HISS run on Si dangling bond with three N back-bonds plus an added Br atom near the interface between Si3N4 and the polar faces of GaN, 1.0 Å into amorphous Si3N4 from interface 2 (N face, (000-1), of GaN) (remark: one site in one model; the site was built around H, so may be tight; a lower structure may be missing; the passivant doesn't stay bonded at the defect; the defect moves or rebonds away from this site; a nearby site is lower; a lower state of another sort isn't counted; its rebonding leaves an atom further out short of a bond; not checked against measurements) finished: bromine binding energy referenced to the free atom (Fermi energy at the GaN valence-band maximum, positive if favourable) = 2.82 eV
r²SCAN run on a Si dangling bond (backed by two C and one N) with added Br near the interface of nitrided SiO2 on 4H-SiC(11-20), 0.7 Å into the 4H-SiC from interface 2 (remark: one site in one model; the site was built around H, so may be tight; a lower structure may be missing; not checked against measurements) finished: detachment energy of bromine as a free atom, with the charge state staying at 0 = 2.91 eV, binding energy relative to an isolated Br atom (positive if bound) with the Fermi level at the 4H-SiC valence band maximum = 1.98 eV, bromine binding energy referenced to the isolated atom (Fermi energy at the center of the 4H-SiC bandgap, positive if favorable) = 2.91 eV, bromine binding energy referenced to the isolated atom in the n-type limit (Fermi energy at the CBM of 4H-SiC, positive if favorable) = 2.68 eV